First-principles data

first saddle point along the reaction coordinate for Si–O cleavage by OH⁻ in water (SiO2 modeled as a SiF3-OSi(OH)3 cluster), 3 further explicit waters, etchant at 1 mol/L, associative path; at this point: Si-O forms and H transfer by B3LYP-D4/C-PCM (remark: the vibrations don't confirm a saddle) -> Si–O(leaving group) distance 1.591 angstrom, imaginary frequency (absolute value) 9 cm-1, forming Si–O bond distance 2.382 angstrom, entering group–reaction centre–leaving group angle 85 deg
dissociation step *SiH3OH → *SiH3 + *OH on the (0001) facet of Ru by harmonic transition-state theory on rev-vdW-DF2 (remark: this method missed its lab check on barriers; it probably has a faster way to split; only an estimate, as no saddle converged; a reactant or product has no intact minimum) -> log10(k_rev/s⁻¹) at 300 °C, per site at unit coverages 6.2
a-SiO2 (4.1 OH/nm²), reaction O-H* + MoO2Cl2 → O-MoO2Cl* + HCl at a full inhibitor layer of butanoic acid (bound by nPrCOOH + OH* → C4H7O2* + H2O; 3.4 per nm²), less one molecule per cell,, slab cell with a surface area of 1.45 nm² by ωB97M-V//r2SCAN+rVV10 (remark: not checked against measurements; one patch of a glass that a learned potential made; the slab has a lower form) -> transition-state energy referenced to the reactants at infinite separation -0.31 eV, reaction barrier from the adsorbed state 0.48 eV, reaction energy from the separated reactants to the adsorbed products -0.58 eV, net reaction energy with reactants and products at infinite separation -0.33 eV
amorphous InGaZnO4, Ga atom (bonded to 4 O; 3.11 Å from the defect) at interstitial H (charge -1; as a hydroxyl; nearest metals Zn at 2.4 Å, Ga at 2.5 Å, Ga at 2.7 Å, Zn at 2.9 Å and Zn at 2.9 Å) by LAK on r2SCAN geometries (remark: such values missed their lab check; a learned potential made the glass; it may ionize in a larger cell; metals trap two of the electrons, and in HSE06 such forms are almost never as stable as charge +1) -> C_Q(⁷¹Ga) 39.9 MHz